Computed values

Within HSE, CaLaAuZn in F-43m, #216 is found to have a calculated band gap of 0.00 eV. A (111) film of Mn<sub>3</sub>Sb (≈9-Å-thick layer) was studied in LDA, where its net magnetic moment μ equals 1.43 μB per atom. Within BEEF-vdW, Ta<sub>Ti</sub> (site 1 of 2) in Ti<sub>3</sub>Rh in Cmcm, #63 (sublattice concentration 1/24) (remark: doubtful: it includes the strain energy of another functional's geometry) is found to have a substitution energy E<sub>sub</sub> of 0.24 eV. ReOCl4 in I4 was studied in PBEsol+SOC (remark: doubtful: the moment doesn't fit the electron count, so bands are partly filled on this k-mesh), where its maximum spin magnetic moment on a single atom equals 0.640 μB and its maximum absolute m<sub>orb</sub> over all atomic sites equals 0.049 μB. Ag<sub>4</sub>Sn<sub>3</sub>Se<sub>8</sub> in R-3m, #166 was studied in OFR2, where its density of states within about 0.4 eV of the Fermi energy equals 0.286 states/eV per atom. Within GGA-PBEsol, Ag<sub>Li</sub> (next to 4 Li and 4 Ni) in Li<sub>2</sub>NiIn in F-43m, #216 (sublattice concentration 1/16) is found to have a density of states within about 0.4 eV of the Fermi energy of 0.452 states/eV per atom. As<sub>Bi</sub> in α-Bi (sublattice concentration 1/32) was studied in HSE (remark: doubtful), where its density of states within about 0.4 eV of the Fermi energy equals 0.110 states/eV per atom. P<sub>Se</sub> (next to 4 Cu) in ordered Cu<sub>2</sub>Te<sub>0.5</sub>Se<sub>2.5</sub> in Pmmn, #59 (sublattice concentration 1/20) was studied in PET-MAD-S 1.6 (machine-learned potential), where its substitution energy E<sub>sub</sub> equals 0.93 eV. Within r2SCAN+rVV10, the (100) surface of NbRuNiAl in I-4m2, #119 (6.0 Å thick) is found to have a surface energy of 2.66 J m-2. Within r2SCAN+SOC, Cu<sub>Pd</sub> (next to 8 Pd and 4 W) in WPd<sub>7</sub> in I4/mmm, #139 (dopant: Cu, 14.3%) is found to have a density of states within about 0.4 eV of the Fermi energy of 0.836 states/eV per atom. Within r2SCAN-L, La<sub>Sc</sub> in Sc<sub>2</sub>PBi in R-3m, #166 (sublattice concentration 1/14) is found to have a density of states within about 0.4 eV of the Fermi energy of 0.372 states/eV per atom. The (010) surface of FeNiSe<sub>4</sub> in P2<sub>1</sub>/c, #14 (11.6 Å thick) was studied in LDA (remark: doubtful: it includes the strain energy of another functional's geometry), where its surface energy equals 0.75 J m-2. Within LDA, LaPd2Zn2 in Fmmm is found to have a density of states within about 0.4 eV of the Fermi energy of 0.496 states/eV per atom. VPdAu in I4mm, #107 was studied in r²SCAN, where its unit-cell edge length a equals 2.768 Å, its cell parameter along the c axis equals 11.81 Å, its density ρ equals 13.01 g/cm³, its average nearest-neighbor distance ⟨d<sub>NN</sub>⟩ equals 2.682 Å and its shortest interatomic distance equals 2.642 Å. A sheet of NaTaBr<sub>6</sub> in C2/m, #12 (N = 2 layers) was studied in vdW-DF-cx, where its calculated band gap equals 1.88 eV. A neutral In vacancy (site 3 of 3) in Ba2In4GeSn3 in P-4m2 (30-atom cell) was studied in r²SCAN, where its density of states within about 0.4 eV of the Fermi energy equals 0.357 states/eV per atom. The (111) surface of Co in Fm-3m (6.0 Å film) was studied in GGA-PBEsol, where its density of states within about 0.2 eV of the Fermi energy equals 1.301 states/eV per atom, its spin polarization near the Fermi level equals -77.87 %, its maximum spin magnetic moment on a single atom equals 1.674 μB, its MAE per atom (> 0 for easy axis) equals 0.116 meV per atom, its MAE per unit area of the film (positive for easy axis) equals 1.072 mJ/m² and its orbital magnetic moment of the most magnetic element equals 0.075 μB. Within r2SCAN+rVV10, Zn<sub>Ni</sub> in Ca<sub>4</sub>Ni in R-3m, #166 (sublattice concentration 1/7) is found to have a density of states within about 0.4 eV of the Fermi energy of 0.741 states/eV per atom. The (11-20) surface of Y<sub>4</sub>ZnC<sub>2</sub>Bi in P-6m2, #187 (7.2 Å thick) was studied in HSE, where its calculated band gap equals 0.00 eV. The (100) surface of RbNa2NiO2 in I4/mmm (9.3 Å film) was studied in r²SCAN (remark: doubtful: the reference from which the result counts may be unsound), where its surface energy equals 0.30 J m-2. A neutral N interstitial in Ta3Nb2N5 in P-6m2 (40-atom cell, from the pure elements) was studied in r²SCAN, where its formation enthalpy equals 4.55 eV. A neutral Li interstitial in K2LiSb in Cmcm (32-atom cell, from the pure elements) was studied in GGA-PBEsol, where its formation enthalpy equals 0.79 eV. Within GGA-PBEsol, ZnPbSe<sub>2</sub> in P4/mmm, #123 is found to have a density of states within about 0.4 eV of the Fermi energy of 0.231 states/eV per atom, a Voigt–Reuss–Hill shear modulus of 26.84 GPa, an E<sub>Hill</sub> of 70.01 GPa, an energy of mixing ΔE<sub>mix</sub> (reference states: PbSe and ZnSe, both in space group Fm-3m) of 162.8 meV per atom, a Hill-averaged Poisson ratio of 0.304 and a longitudinal wave velocity of the polycrystalline aggregate of 3.566 km/s. Within r²SCAN, Ca<sub>2</sub>ZrSnP<sub>2</sub>N<sub>2</sub> in P2/m, #10 is found to have a formation enthalpy of -0.75 eV/atom.